Nb2V2W3 [C2/m] by r2SCAN => calculated electronic band gap Eg with SOC included 0.00 eV
Y6Te3SeS2 [C2/m] by HSE06 => calculated electronic band gap Eg with SOC included 0.00 eV
LuPt2Si2 [P4/nmm] by r2SCAN => calculated electronic band gap Eg with SOC included 0.00 eV
Ni3Zn2Sb [P-3m1] by r2SCAN => calculated electronic band gap Eg with SOC included 0.00 eV
Sr2Pd4Sn3Sb [P-4m2] by r2SCAN => calculated electronic band gap Eg with SOC included 0.00 eV
Ta5GaP2 [I4/mcm] by r2SCAN => calculated electronic band gap Eg with SOC included 0.00 eV
CaLa2HfAs4 [P2/m] by r2SCAN+rVV10 => calculated electronic band gap Eg with SOC included 0.00 eV
Sr2AuN [Cmcm] by HSE06 => calculated electronic band gap Eg with SOC included 0.07 eV